Computed values

We ran r²SCAN with a full core hole on an O atom (of a hydroxyl; neighbours In at 2.18 Å (which has 6 O), In at 2.18 Å (5 O), In at 2.57 Å (6 O); H at 0.970 Å; 0.97 Å from the defect) at interstitial H (charge +1; as a hydroxyl; nearest metals In at 2.6 Å, In at 2.6 Å, In at 2.8 Å, In at 2.8 Å and In at 3.5 Å) in amorphous In2O3 (a-In2O3) (broadening of 1 eV, energy axis shifted so the ZnO peak matches experiment) (remark: such values missed their lab check; a learned potential made the glass) and found that its onset of the O K-edge absorption (where the cross-section reaches 0.25 Mb) is 533.47 eV, its centroid of the O K-edge absorption (over 528 to 548 eV) is 538.81 eV, its peak energy of the O K-edge absorption (1st of 2 peaks) is 536.2 eV and its peak energy of the O K-edge absorption (2nd of 2 peaks) is 540.3 eV. We ran r²SCAN with half a core hole on an O atom (neighbours Zn at 1.98 Å (which has 4 O), In at 2.14 Å (6 O), In at 2.23 Å (6 O), In at 2.24 Å (6 O)) in amorphous In-Ga-Zn-O (In:Ga:Zn = 3:1:2) (defect-free, melt-quenched sample 2, broadened by 1 eV, energy scale aligned to the experimental peak of ZnO) (remark: such values missed their lab check; a learned potential made the glass) and found that its onset of the O K-edge absorption (where the cross-section reaches 0.25 Mb) is 531.58 eV, its centroid of the O K-edge absorption (over 528 to 548 eV) is 538.50 eV, its peak energy of the O K-edge absorption (1st of 6 peaks) is 533.3 eV, its peak energy of the O K-edge absorption (2nd of 6 peaks) is 534.5 eV, its peak energy of the O K-edge absorption (3rd of 6 peaks) is 536.5 eV and its peak energy of the O K-edge absorption (4th of 6 peaks) is 537.9 eV. When an O atom (neighbours Zn at 1.96 Å (which has 4 O), In at 2.10 Å (6 O), In at 2.11 Å (6 O), Zn at 2.25 Å (5 O)) in amorphous InGaZnO4 (a-InGaZnO4) (defect-free, melt-quenched sample 8, broadened by 1 eV, energy scale aligned to the experimental peak of ZnO) is calculated with LAK with a full core hole on r²SCAN geometries (remark: such values missed their lab check; a learned potential made the glass), the onset of the O K-edge absorption (where the cross-section reaches 0.25 Mb) is 531.47 eV, the centroid of the O K-edge absorption (over 528 to 548 eV) is 538.76 eV, the peak energy of the O K-edge absorption (1st of 4 peaks) is 533.4 eV, the peak energy of the O K-edge absorption (2nd of 4 peaks) is 538.5 eV, the peak energy of the O K-edge absorption (3rd of 4 peaks) is 541.7 eV and the peak energy of the O K-edge absorption (4th of 4 peaks) is 546.3 eV. When an O atom (neighbours Zn at 1.91 Å (which has 4 O), Zn at 1.96 Å (4 O), Zn at 1.97 Å (4 O), Zn at 2.09 Å (5 O)) in amorphous In-Ga-Zn-O (In:Ga:Zn = 1:3:6) (defect-free, melt-quenched sample 4, broadened by 1 eV, energy scale aligned to the experimental peak of ZnO) is calculated with r²SCAN with a full core hole (remark: such values missed their lab check; a learned potential made the glass), the onset of the O K-edge absorption (where the cross-section reaches 0.25 Mb) is 532.19 eV, the centroid of the O K-edge absorption (over 528 to 548 eV) is 538.48 eV, the peak energy of the O K-edge absorption (1st of 2 peaks) is 536.2 eV and the peak energy of the O K-edge absorption (2nd of 2 peaks) is 541.5 eV. We ran r²SCAN with half a core hole on an O atom (neighbours Zn at 1.87 Å (which has 4 O), Zn at 1.96 Å (4 O), In at 2.03 Å (5 O)) in amorphous InZnO_x (In/Zn = 1/3) (defect-free, melt-quenched sample 3, broadened by 1 eV, energy scale aligned to the experimental peak of ZnO) (remark: such values missed their lab check; a learned potential made the glass) and found that its onset of the O K-edge absorption (where the cross-section reaches 0.25 Mb) is 530.77 eV, its centroid of the O K-edge absorption (over 528 to 548 eV) is 538.81 eV, its peak energy of the O K-edge absorption (1st of 4 peaks) is 533.9 eV, its peak energy of the O K-edge absorption (2nd of 4 peaks) is 537.2 eV, its peak energy of the O K-edge absorption (3rd of 4 peaks) is 541.5 eV and its peak energy of the O K-edge absorption (4th of 4 peaks) is 545.5 eV. When an O atom (neighbours Ga at 1.92 Å (which has 4 O), In at 2.12 Å (5 O), In at 2.15 Å (5 O); 2.53 Å from the defect) at an O vacancy (charge 0; the missing O was bonded to 3 Ga; nearest metals Ga at 1.5 Å, Ga at 1.7 Å, Ga at 2.5 Å, In at 3.0 Å and Ga at 3.3 Å) in amorphous InGaO_x (In/Ga = 1/1) (broadening of 1 eV, energy axis shifted so the ZnO peak matches experiment) is calculated with LAK with a full core hole on r²SCAN geometries (remark: such values missed their lab check; a learned potential made the glass), the onset of the O K-edge absorption (where the cross-section reaches 0.25 Mb) is 530.89 eV, the centroid of the O K-edge absorption (over 528 to 548 eV) is 538.39 eV, the peak energy of the O K-edge absorption (1st of 4 peaks) is 533.0 eV, the peak energy of the O K-edge absorption (2nd of 4 peaks) is 535.8 eV, the peak energy of the O K-edge absorption (3rd of 4 peaks) is 538.1 eV and the peak energy of the O K-edge absorption (4th of 4 peaks) is 542.9 eV. We ran LAK with a full core hole on r²SCAN geometries on an O atom (neighbours Zn at 2.07 Å (which has 4 O), In at 2.13 Å (5 O), In at 2.14 Å (5 O), In at 2.14 Å (5 O); 2.26 Å from the defect) at an O vacancy (charge +2; the missing O was bonded to 4 In; nearest metals In at 2.3 Å, In at 2.3 Å, In at 2.3 Å, In at 2.5 Å and In at 3.3 Å) in amorphous InZnO_x (In/Zn = 1/1) (broadening of 1 eV, energy axis shifted so the ZnO peak matches experiment) (remark: such values missed their lab check; a learned potential made the glass; the structure isn't a minimum in HSE06; includes a lasting rearrangement of the glass) and found that its onset of the O K-edge absorption (where the cross-section reaches 0.25 Mb) is 531.44 eV, its centroid of the O K-edge absorption (over 528 to 548 eV) is 538.31 eV, its peak energy of the O K-edge absorption (1st of 2 peaks) is 533.6 eV and its peak energy of the O K-edge absorption (2nd of 2 peaks) is 539.4 eV. When an O atom (neighbours Zn at 1.97 Å (which has 5 O), In at 2.10 Å (6 O), Ga at 2.14 Å (5 O), In at 2.23 Å (6 O)) in amorphous In-Ga-Zn-O (In:Ga:Zn = 4:2:3) (defect-free, melt-quenched sample 2, broadened by 1 eV, energy scale aligned to the experimental peak of ZnO) is calculated with r²SCAN with half a core hole (remark: such values missed their lab check; a learned potential made the glass), the onset of the O K-edge absorption (where the cross-section reaches 0.25 Mb) is 531.66 eV, the centroid of the O K-edge absorption (over 528 to 548 eV) is 538.59 eV, the peak energy of the O K-edge absorption (1st of 2 peaks) is 534.9 eV and the peak energy of the O K-edge absorption (2nd of 2 peaks) is 538.7 eV. When a random O atom in amorphous In-Ga-Zn-O (In:Ga:Zn = 1:1:4) (defect-free) is calculated with r²SCAN with half a core hole (remark: such values missed their lab check; a learned potential made the glass), the onset of the O K-edge absorption (where the cross-section reaches 0.25 Mb, with 1 eV broadening, calibrated to ZnO's measured peak, mean over the 4 sites where it's bonded to 1 In, 1 Ga and 1 Zn) is 531.74 eV, the onset of the O K-edge absorption (where the cross-section reaches 0.25 Mb, with 1 eV broadening, calibrated to ZnO's measured peak, mean over the 4 sites where it's bonded to 1 In and 3 Zn) is 531.92 eV, the onset of the O K-edge absorption (where the cross-section reaches 0.25 Mb, with 1 eV broadening, calibrated to ZnO's measured peak, mean over the 4 sites where it's bonded to 4 Zn) is 532.04 eV, the centroid of the O K-edge absorption (over 528 to 548 eV, with 1 eV broadening, calibrated to ZnO's measured peak, mean over 32 sites) is 538.81 eV, the centroid of the O K-edge absorption (over 528 to 548 eV, with 1 eV broadening, calibrated to ZnO's measured peak, lowest of 32 sites) is 537.53 eV and the centroid of the O K-edge absorption (over 528 to 548 eV, with 1 eV broadening, calibrated to ZnO's measured peak, highest of 32 sites) is 539.27 eV. When an O atom (neighbours Zn at 1.97 Å (which has 4 O), Zn at 2.01 Å (3 O), Zn at 2.03 Å (4 O), In at 2.17 Å (6 O); 3.1 Å from the defect) at an O vacancy (charge 0; the missing O was bonded to 1 Ga and 2 Zn; nearest metals Ga at 1.5 Å, Zn at 1.6 Å, Zn at 2.0 Å, Zn at 3.5 Å and Zn at 3.6 Å) in amorphous In-Ga-Zn oxide (In:Ga:Zn = 1:1:2) (1 eV broadening, energy scale calibrated to ZnO's measured peak) is calculated with r²SCAN with a full core hole (remark: such values missed their lab check; a learned potential made the glass), the onset of the O K-edge absorption (where the cross-section reaches 0.25 Mb) is 531.90 eV, the centroid of the O K-edge absorption (over 528 to 548 eV) is 538.48 eV, the peak energy of the O K-edge absorption (1st of 4 peaks) is 534.2 eV, the peak energy of the O K-edge absorption (2nd of 4 peaks) is 538.5 eV, the peak energy of the O K-edge absorption (3rd of 4 peaks) is 542.0 eV and the peak energy of the O K-edge absorption (4th of 4 peaks) is 546.6 eV. When an O atom (neighbours In at 2.06 Å (which has 5 O), In at 2.07 Å (6 O), In at 2.13 Å (6 O)) in amorphous In-Ga-Zn-O (In:Ga:Zn = 4:1:1) (defect-free, melt-quenched sample 1, broadened by 1 eV, energy scale aligned to the experimental peak of ZnO) is calculated with LAK with a full core hole on r²SCAN geometries (remark: such values missed their lab check; a learned potential made the glass), the onset of the O K-edge absorption (where the cross-section reaches 0.25 Mb) is 531.31 eV, the centroid of the O K-edge absorption (over 528 to 548 eV) is 538.24 eV, the peak energy of the O K-edge absorption (1st of 3 peaks) is 533.4 eV, the peak energy of the O K-edge absorption (2nd of 3 peaks) is 538.0 eV and the peak energy of the O K-edge absorption (3rd of 3 peaks) is 540.7 eV. When an O atom (neighbours In at 2.09 Å (which has 5 O), In at 2.18 Å (6 O), In at 2.21 Å (5 O), Zn at 2.25 Å (4 O)) in amorphous In-Ga-Zn-O (In:Ga:Zn = 5:1:6) (lower-energy rearrangement of defect-free quenched sample 3, with a broadening of 1 eV, photon energies calibrated to the peak measured for ZnO) is calculated with LAK with a full core hole on r²SCAN geometries (remark: such values missed their lab check; a learned potential made the glass), the onset of the O K-edge absorption (where the cross-section reaches 0.25 Mb) is 531.30 eV, the centroid of the O K-edge absorption (over 528 to 548 eV) is 538.01 eV, the peak energy of the O K-edge absorption (1st of 3 peaks) is 533.1 eV, the peak energy of the O K-edge absorption (2nd of 3 peaks) is 535.5 eV and the peak energy of the O K-edge absorption (3rd of 3 peaks) is 545.0 eV. When an O atom (neighbours Ga at 1.83 Å (which has 4 O), In at 2.06 Å (5 O), Zn at 2.19 Å (5 O)) in amorphous In-Ga-Zn-O (In:Ga:Zn = 1:2:1) (defect-free, melt-quenched sample 2, broadened by 1 eV, energy scale aligned to the experimental peak of ZnO) is calculated with r²SCAN with half a core hole (remark: such values missed their lab check; a learned potential made the glass), the onset of the O K-edge absorption (where the cross-section reaches 0.25 Mb) is 531.18 eV, the centroid of the O K-edge absorption (over 528 to 548 eV) is 538.56 eV, the peak energy of the O K-edge absorption (1st of 4 peaks) is 533.3 eV, the peak energy of the O K-edge absorption (2nd of 4 peaks) is 536.2 eV, the peak energy of the O K-edge absorption (3rd of 4 peaks) is 538.5 eV and the peak energy of the O K-edge absorption (4th of 4 peaks) is 541.9 eV. We ran r²SCAN with half a core hole on an O atom (neighbours Ga at 1.87 Å (which has 4 O), Zn at 1.99 Å (4 O), In at 2.14 Å (6 O), In at 2.54 Å (6 O)) in amorphous In-Ga-Zn-O (In:Ga:Zn = 3:1:1) (defect-free, melt-quenched sample 3, broadened by 1 eV, energy scale aligned to the experimental peak of ZnO) (remark: such values missed their lab check; a learned potential made the glass) and found that its onset of the O K-edge absorption (where the cross-section reaches 0.25 Mb) is 532.01 eV, its centroid of the O K-edge absorption (over 528 to 548 eV) is 538.89 eV, its peak energy of the O K-edge absorption (1st of 4 peaks) is 534.1 eV, its peak energy of the O K-edge absorption (2nd of 4 peaks) is 536.9 eV, its peak energy of the O K-edge absorption (3rd of 4 peaks) is 538.6 eV and its peak energy of the O K-edge absorption (4th of 4 peaks) is 542.5 eV. We ran LAK with a full core hole on r²SCAN geometries on an O atom (neighbours Zn at 1.90 Å (which has 4 O), In at 2.09 Å (6 O), In at 2.15 Å (7 O)) in amorphous In-Ga-Zn-O (In:Ga:Zn = 2:1:1) (defect-free, melt-quenched sample 2, broadened by 1 eV, energy scale aligned to the experimental peak of ZnO) (remark: such values missed their lab check; a learned potential made the glass) and found that its onset of the O K-edge absorption (where the cross-section reaches 0.25 Mb) is 531.58 eV, its centroid of the O K-edge absorption (over 528 to 548 eV) is 538.37 eV, its peak energy of the O K-edge absorption (1st of 5 peaks) is 533.1 eV, its peak energy of the O K-edge absorption (2nd of 5 peaks) is 537.7 eV, its peak energy of the O K-edge absorption (3rd of 5 peaks) is 539.1 eV and its peak energy of the O K-edge absorption (4th of 5 peaks) is 543.8 eV. We ran r²SCAN with a full core hole on an O atom (neighbours Ga at 1.86 Å (which has 4 O), Ga at 1.92 Å (5 O), In at 2.14 Å (6 O)) in amorphous InGaO_x (In/Ga = 3/1) (defect-free, melt-quenched sample 2, broadened by 1 eV, energy scale aligned to the experimental peak of ZnO) (remark: such values missed their lab check; a learned potential made the glass) and found that its onset of the O K-edge absorption (where the cross-section reaches 0.25 Mb) is 531.79 eV, its centroid of the O K-edge absorption (over 528 to 548 eV) is 539.21 eV, its peak energy of the O K-edge absorption (1st of 4 peaks) is 533.4 eV, its peak energy of the O K-edge absorption (2nd of 4 peaks) is 539.3 eV, its peak energy of the O K-edge absorption (3rd of 4 peaks) is 541.5 eV and its peak energy of the O K-edge absorption (4th of 4 peaks) is 544.3 eV.